bare Si(100), with buckled dimers (p(2×2)), surface Si atom (bonded to H and 3 Si; 0.3 Å below the adsorbate-free surface's top heavy atom) beside reacted H2S (split into SH (on Si) and H (on Si)), coverage 0.85 per nm²; PBEsol ΔSCF on r²SCAN+rVV10 geometries (remark: its lab check passed, but had no case like this; other products may be lower); Si 2p3/2 XPS peak position on a binding-energy scale zeroed at the adsorbate-free surface's vacuum level and calibrated with one measured line 104.63 eV; E_B(Si 2p3/2) − E_B(substrate Si 2p3/2) 0.29 eV
adsorbate-free Ru(0001), Si atom (in Cl2Si; bonded to 2 Cl, and to 3 Ru of the surface) of reacted Si2Cl6 (split into ClSi (on Ru), 3 × Cl (on Ru) and Cl2Si (on Ru)), θ = 0.99 nm⁻²; RPBE ΔSCF on r²SCAN+rVV10 geometries (remark: its lab check passed, but had no case like this; other products may be lower); Si 2p3/2 core-electron binding energy (CEBE) from E_F on a scale anchored to one measured line 100.58 eV
bare (0001) face of beta-Si3N4, surface Si atom (bonded to 3 N, and to F of the adsorbate; 0.2 Å below the adsorbate-free surface's top heavy atom) beside reacted HF (split into F (on Si) and H (on N)), θ = 0.67 nm⁻²; HSE06 ΔSCF on r²SCAN+rVV10 geometries (remark: its lab check passed, but had no case like this; the surface is metastable, as it has a lower form; other products may be lower); Si 2p3/2 XPS peak position on a binding-energy scale zeroed at the adsorbate-free surface's vacuum level and calibrated with one measured line 107.84 eV; E_B(Si 2p3/2) − E_B(substrate Si 2p3/2) 1.03 eV
bare Si0.5Ge0.5(100), with buckled dimers (p(2×2)), surface Si atom (bonded to Si and 2 Ge, and to Cl of the adsorbate; 0.5 Å below the adsorbate-free surface's top heavy atom) beside reacted SiMe3Cl (split into C3H9Si (on Ge) and Cl (on Si)), coverage 0.82 per nm²; HSE06 ΔSCF on r²SCAN+rVV10 geometries (remark: its lab check passed, but had no case like this; one random arrangement of the alloy; other products may be lower); Si 2p3/2 XPS peak position on a binding-energy scale zeroed at the adsorbate-free surface's vacuum level and calibrated with one measured line 105.03 eV; E_B(Si 2p3/2) − E_B(substrate Si 2p3/2) 0.80 eV
bare C54-TiSi2(001), surface Si atom (bonded to 2 Si and 3 Ti, and to O and C of the adsorbate; level with the adsorbate-free surface's top heavy atom) beside intact adsorbed CoCp(CO)2, coverage 0.64 per nm²; PBEsol ΔSCF on r²SCAN+rVV10 geometries (remark: its lab check passed, but had no case like this; the thin slab distorts; the surface is metastable, as it has a lower form; at best metastable, as a reacted form is lower; a bond of the surface opens); Si 2p3/2 core-electron binding energy (CEBE) from E_F on a scale anchored to one measured line 100.22 eV; E_B(Si 2p3/2) − E_B(substrate Si 2p3/2) 1.06 eV
amorphous HfO2 with 6.7 OH per nm², Si atom (bonded to O and 3 C) of intact adsorbed SiMe3(OMe), coverage 0.84 per nm²; HSE06 ΔSCF on r²SCAN+rVV10 geometries (remark: its lab check passed, but had no case like this; one small patch, and a learned potential made the glass); Si 2p3/2 XPS peak position on a binding-energy scale zeroed at the adsorbate-free surface's vacuum level and calibrated with one measured line 105.94 eV
bare amorphous InGaZnO4, Si atom (in a molecule with no bond to the surface; bonded to 3 H and Si; one of 2 alike) of intact adsorbed Si2H6, coverage 0.86 per nm²; r²SCAN ΔSCF on r²SCAN+rVV10 geometries (remark: its lab check passed, but had no case like this; one small patch, and a learned potential made the glass; at best metastable, as a reacted form is lower); Si 2p3/2 XPS peak position on a binding-energy scale zeroed at the adsorbate-free surface's vacuum level and calibrated with one measured line 105.93 eV
clean cubic TaN(100) in a distorted geometry, Si atom (in Cl2HSi; bonded to H and 2 Cl, and to Ta of the surface) of reacted SiHCl3 (split into Cl2HSi (on Ta) and Cl (on Ta)), θ = 0.65 nm⁻²; PBEsol ΔSCF on r²SCAN+rVV10 geometries (remark: its lab check passed, but had no case like this; the thin slab distorts; the surface is metastable, as it has a lower form; the slab is probably too thin, so it may be 0.4 eV off; other products may be lower); Si 2p3/2 core-electron binding energy (CEBE) from E_F on a scale anchored to one measured line 101.39 eV
clean (010) face of orthorhombic NiSi (Pnma, shortest axis b), Si atom (in Br3Si; bonded to 3 Br, and to Si of the surface) of reacted SiBr4 (split into Br3Si (on Ni and Si) and Br (on Si)), θ = 0.89 nm⁻²; r²SCAN ΔSCF on r²SCAN+rVV10 geometries (remark: its lab check passed, but had no case like this; the thin slab distorts; the surface is metastable, as it has a lower form; other products may be lower); Si 2p3/2 core-electron binding energy (CEBE) from E_F on a scale anchored to one measured line 101.74 eV; E_B(Si 2p3/2) − E_B(substrate Si 2p3/2) 2.18 eV; initial-state contribution to the substrate-referenced silicon 2p3/2 binding-energy shift 1.57 eV; core-hole screening contribution to the Si 2p3/2 BE shift relative to the substrate signal 0.61 eV
amorphous SiO2 surface with OH at an areal density of 4.1 nm⁻², Si atom (in Cl4HOSi2; bonded to 3 Cl and Si) of the adsorbed product of the step O-Si(SiCl3)Cl2* + H2O → O-Si(SiCl3)Cl(OH)* + HCl (earlier: Si2Cl6 binds at O-H and loses Cl as HCl; SiCl3 = trichlorosilyl), θ = 0.69 nm⁻²; r²SCAN ΔSCF on r²SCAN+rVV10 geometries (remark: its lab check passed, but had no case like this; one small patch, and a learned potential made the glass; the surface is metastable, as it has a lower form; the product may have lower forms); Si 2p3/2 XPS peak position on a binding-energy scale zeroed at the adsorbate-free surface's vacuum level and calibrated with one measured line 108.53 eV; E_B(Si 2p3/2) − E_B(substrate Si 2p3/2) -0.33 eV; initial-state contribution to the substrate-referenced silicon 2p3/2 binding-energy shift 0.30 eV; core-hole screening contribution to the Si 2p3/2 BE shift relative to the substrate signal -0.63 eV
CoSi2(111) (bare, Si-Co-Si termination), surface Si atom (bonded to 3 Co and Si, and to C of the adsorbate; level with the adsorbate-free surface's top heavy atom) beside intact adsorbed HCHO, θ = 0.91 nm⁻²; PBEsol ΔSCF on r²SCAN+rVV10 geometries (remark: its lab check passed, but had no case like this); Si 2p3/2 core-electron binding energy (CEBE) from E_F on a scale anchored to one measured line 99.19 eV; E_B(Si 2p3/2) − E_B(substrate Si 2p3/2) -0.38 eV
O(2×1)/Mo(110) with threefold-hollow adsorption at θ_O = 0.5, Si atom (in C2H8NSi; bonded to 2 H and N, and to O of the surface) of reacted SiH3(NMe2) (split into C2H8NSi (on Mo and O) and H (on Mo)), θ = 0.89 nm⁻²; PBEsol ΔSCF on r²SCAN+rVV10 geometries (remark: its lab check passed, but had no case like this; other products may be lower); Si 2p3/2 core-electron binding energy (CEBE) from E_F on a scale anchored to one measured line 101.67 eV